Compound & Space group & Case & Method & Remark & Substitution energy [eV] \\
\hline
InAg3O2 & R-3m & Hg substituting for In, 1 in 4 & PBE & - & 0.6 \\
rhombohedral GdYPt₂Bi₂ & R3m & Zr substituting for Y, 1 in 4 & PBEsol & - & 1.0 \\
triclinic ordered BiSbSe₁.₅Te₁.₅ & P1̄ & I substituting for Se (3-fold site), 1 in 9 & PET-OMAD-S (machine-learned potential) & - & 0.0 \\
rock-salt CdS & Fm-3m & Hg substituting for Cd, 1 in 16 & LDA & doubtful: it includes the strain energy of another functional's geometry & 0.9 \\
trigonal MoSi₃C₄ & P3m1 & Al substituting for Si (site 3 of 3), 1 in 12 & LDA & doubtful: it includes the strain energy of another functional's geometry & 1.1 \\
monoclinic BeZn₄SeTe₄ & Cm & Sb substituting for Zn (site 4 of 4), 1 in 12 & revPBE & doubtful: it includes the strain energy of another functional's geometry & 2.7 \\
ZrSnS2Se2 & P2/m & As substituting for Se, 1 in 8 & PBE+D3(BJ) & - & 1.5 \\
gamma-silicon nitride & - & Bi substituting for Si (6-fold site), 1 in 12 & PBE & - & 9.5 \\
rutile vanadium dioxide & - & Sb substituting for vanadium, 1 in 8 & PBEsol & doubtful & 3.5 \\
tetragonal CuSnO₂ & P4mm & Sb substituting for Cu, 1 in 8 & optB88-vdW & doubtful: it includes the strain energy of another functional's geometry & -1.6 \\
rhombohedral LuSc₃N₄ & R3̄m & Cd substituting for Sc (site 1 of 2), 1 in 12 & rev-vdW-DF2 & doubtful: it includes the strain energy of another functional's geometry & 6.5 \\
orthorhombic antimony sulfide iodide & Pnma & As substituting for S, 1 in 8 & PBE+D3(BJ) & - & 1.7 \\
orthorhombic carbon & Fmmm & N at a substitutional site, 1 in 48 & rVV10 & doubtful: the cells may differ in a second way, such as a distortion that only some of them made, so their differences needn't come from the stated change & 0.9 \\
Cu2ZnSnS4 & I-4 & Mg substituting for Zn, 1 in 4 & PBEsol+D3(BJ) & doubtful: it includes the strain energy of another functional's geometry & -1.3 \\
Pb2SSe & R-3m & Sb substituting for Se, 1 in 7 & PBE & doubtful & 1.8 \\
GaAl3N4 & Cm & Cd substituting for Ga (site 1 of 2), 1 in 4 & PET-OMat-S (machine-learned potential) & - & 3.5 \\